the gas-phase dissociation SbH2(NHtBu) → SbH(NHtBu) + H / r2SCAN-D4//ωB97X-D3(BJ) (remark: not checked against measurements) / BDE at 0 K 2.55 eV
gas-phase dissociation V(SiMe3)Cl3 → VCl3 + SiMe3 / B2GP-PLYP-D3(BJ)//ωB97X-D3(BJ) (remark: not checked against measurements; spin-contaminated) / BDE at 0 K 1.63 eV
CoCl2(thf) → CoCl2 + thf in the gas phase, thf: tetrahydrofuran / ωB97M-V//ωB97X-D3(BJ) (remark: not checked against measurements) / BDE at 0 K 1.00 eV
gas-phase dissociation SiCl3(iPr-amd) → SiCl3 + iPr-amd, iPr-amd: N,N'-diisopropylacetamidinato / PBE0-D3(BJ)//ωB97X-D3(BJ) (remark: not checked against measurements) / BDE at 0 K 4.14 eV